rVV10 run on Sn2Ge2SSe3 [Pm, monoclinic] finished: formation energy = -0.40 eV/atom
PET-OMAD-S (machine-learned potential) run on Ta2ZrMoC2 [P3m1] finished: formation energy = -0.53 eV/atom
PBE run on BaCaSn2O6 [P4/mmm, tetragonal] finished: formation energy = -2.12 eV/atom
PBEsol run on ordered Sn0.5Si4.5C [Cm, monoclinic] finished: formation energy = 0.23 eV/atom